{"compound": "ZrCl4 on the bare copper (110) surface", "system": "molecular adsorbate, areal density 0.93 nm⁻²", "method": "vdW-DF2", "shortest Zr_ads–Cu_surf bond distance [angstrom]": 2.88}